compound  symmetry  case  theory  theoretical direct band gap [eV]
ScAl2N3  I-4m2  at 5 GPa  HSE06  3.639